DFT results

amorphous InGaZnO4 with a low mass density of 4.75 g cm⁻³, O atom (bonded to 1 In, 1 Ga and 1 Zn at 1.82 to 2.15 Å), defect-free, quenched sample 6 | r2SCAN with semicore states (remark: such values missed their lab check; a learned potential made the glass) | ¹⁷O quadrupole coupling C_Q (eQV_zz/h): 3.88 MHz